DFT results

According to DD-RSH-CAM, $\mathrm{K_{Al}}$ in Ga$_{3}$AlP$_{4}$ (space group P-43m, cubic) (alloy with an ordered atomic arrangement) has a max. stable charge state q of 1 e and a lowest charge state that is stable of -2 e.

At the r²SCAN ΔSCF level, an In atom (neighbours O at 2.09, 2.10, 2.12, 2.20 and 2.25 Å; nearest metal Zn at 3.11 Å) in amorphous 2:1:3 indium-gallium-zinc oxide (quenched, defect-free, sample ID 6) (remark: not checked against measurements; a learned potential made the glass) shows a core-electron binding energy shift ΔCEBE of In 3d from the In mean in the defect-free film of 0.24 eV.

According to r²SCAN on HSE06 geometries, Au on Si's site next to interstitial Mn in diamond cubic Si (space group Fd-3m) (charge -1, spin 5/2, about C3v symmetry, nucleus: Si with 4 Si at 2.32 to 2.36 Å, 4.82 Å from the atom with the most spin, mean of 3 alike) (remark: sensitive to the k-mesh; the isotropic part lacks core polarization) has an isotropic part of the ²⁹Si hyperfine tensor of -13.1 MHz and a b(²⁹Si) (A∥ = a + 2b) of -1.23 MHz.

According to harmonic transition-state theory on rev-vdW-DF2, the reaction H2* → 2 H* on Mo(321) precovered with 7.2 Cl per nm² (1.11 nm² cell) (remark: this method missed its lab check on clean surfaces' barriers) has a log10(k$_{f}$/s⁻¹) at 200 °C of 13.0, a log10(k$_{f}$/s⁻¹) at 300 °C of 13.0, a log10(k$_{f}$/s⁻¹) at 400 °C of 13.0, a log10 of the reverse reaction rate per site in s⁻¹ at unit coverages and 300 °C of 5.1 and a common logarithm of the reaction probability per surface collision from the gas phase at 300 °C, layer blocking not included of -0.3.

According to DD-r²SCAN, $\mathrm{Cu_{Zn}}$ in cubic zinc monosulfide (overall spin moment 1 μB when the defect charge is 0, 0 μB when it is -1) has a mass-weighted atomic displacement between the relaxed 0 and -1 charge states of 2.11 amu^½ Å and a largest atomic displacement between the 0 and -1 charge states of 0.09 Å.

At the r²SCAN+rVV10 level, the reaction P=O + HCl → P(Cl)-OH of one molecule with one P=O bond in amorphous Si$_{28}$B$_{6}$P$_{4}$O$_{75}$ (BPSG, 3 B : 2 P : 14 Si) (at one 1.45 Å bond picked as typical, with the attacked P bonded to O at 1.45, O at 1.56, O at 1.56 and O at 1.58 Å, and the double bond's O to 1 P, before the molecule comes) (remark: the glass is a bond-switching model) shows a net Bader charge of the phosphorus atom under attack of 3.77 e and an atoms-in-molecules (AIM) charge of the double bond's oxygen of -1.47 e.

According to rev-vdW-DF2, a bilayer of MoSSe (S-Mo-Se from the bottom) on MoSSe (Se-Mo-S from the bottom) sliding from AbA BcB to AbA CaC stacking (anion sites in capitals, lowest plane first, at a biaxial strain of +4%) (remark: not checked against measurements) has a lattice const. (fixed to the 1L value at this strain) of 3.357 Å, a change in the electrostatic potential offset (upper vacuum plateau minus lower) of 170.0 mV, a magnitude of ΔP_2D/2 on switching (out-of-plane dipole per unit area) of 0.753 pC/m, a 2D elastic tensor component C$_{11}$ of one layer of 93.6 N/m and a 2D elastic tensor component C$_{12}$ of one layer of 22.1 N/m.

According to HSE06 (partly with r²SCAN force constants) + T-matrix, a vacancy on O's site in bixbyite In2O3 (space group Ia-3) (neutral) (remark: not checked against measurements; a lower structure may have been missed; this charge state may not be the stable one) has a frequency of the lowest phonon-scattering resonance, sharp or broad, determined from scattering phase shifts of 2.0 THz.

According to GGA-PBEsol, randomly distributed Cu_W substitutional defects in tungsten monocarbide (WC) (space group P-6m2, hexagonal) (defect-to-lattice-site ratio 2.9:100, corresponding to 6% of the tungsten positions) has a shortest Cu–Cu distance of 4.02 Å, a closest Cu···W contact of 2.74 Å, a closest Cu···C contact of 2.12 Å, a shortest W–W distance of 2.80 Å, a closest W···C contact of 2.11 Å and a shortest C–C distance of 2.65 Å.

At the r²SCAN-D4/SMD//B3LYP-D4 level, the aqueous cleavage of the Ge-O bond of Ge(GeH3)3-OH (a cluster model of germanium) by F⁻ (3 further explicit waters, etchant at 1 mol/L, an alternative to the lowest path found, associative path) (remark: this method missed its lab check; rough, as a constrained structure stands in for a saddle) shows a Δ‡G at 25 °C (greatest increase from the reactants or any preceding local minimum) of 79.6 kJ mol⁻¹.

At the ωB97X-D3(BJ) level, the product complex of the gas-phase ligand exchange TaH3(CH3O)2 + AlH3 → TaH4(CH3O) + AlH2(CH3O) (singlet) shows a S − ΣS(free reactants) at 298 K, 1 bar of -160.3 J/(mol K), a r(Ta–Al) for the extra bond linking the two reactants of 2.95 Å, a Ta-Al MBO (additional reactant–reactant bond) of 0.19 and a Hirshfeld fragment charge (first reactant) of 0.08 e.

According to HSE, the $\mathrm{F_{O}}$-$\mathrm{Hf_{Al}}$ associate in alpha-aluminum(III) oxide (global-minimum configuration found for each charge state) (remark: the supercell may bias an open shell's anisotropy; not checked against measurements) has a change in defect formation energy at -1.5% volumetric strain under hydrostatic deformation, charge state -1, Fermi level at the VBM of 366 meV, a change in defect formation energy at +1.5% volumetric strain under hydrostatic deformation, charge state -1, Fermi level at the VBM of -365 meV, a strain-induced shift in formation energy under -2% in-plane biaxial strain on (001), q = -1, E$_{F}$ = E$_{VBM}$ of 788 meV, a strain-induced shift in formation energy under +2% in-plane biaxial strain on (001), q = -1, E$_{F}$ = E$_{VBM}$ of -1097 meV, a strain-induced shift in formation energy for the lowest-energy defect orientation, uniaxial stress along [100], -1% strain, q = -1, E$_{F}$ = E$_{VBM}$ of 78 meV and a strain-induced shift in formation energy for the lowest-energy defect orientation, uniaxial stress along [100], +1% strain, q = -1, E$_{F}$ = E$_{VBM}$ of -219 meV.